Calculated properties

Co₃PdFe₂ in No. 156 by r²SCAN => density of states within about 0.2 eV of the Fermi energy 0.734 states/eV per atom, electron spin polarization in an energy window around EF -61.57 %, highest spin moment of any atom 2.808 μB
AlTlS₂ in No. 194, constrained to the ScTlS₂ lattice by r²SCAN => mean nearest-neighbour distance 2.722 Å, mean bond length between the Al site and its 6 nearest neighbours 2.528 Å
YInAlN₃ in No. 38 by GGA-PBEsol => calculated density 6.131 g/cm³, mean nearest-neighbour distance 2.141 Å, lattice parameter along the a axis 4.530 Å, unit cell dimension b 4.575 Å, lattice constant c 14.26 Å, avg. 1NN shell distance (In site) 2.315 Å
NaInSe₂ in No. 166, uniaxial strain ε = +2.4% along [11̄00] by revPBE+D3(BJ) => lowest optical phonon frequency at Γ (imaginary shown as negative) 100.4 cm^-1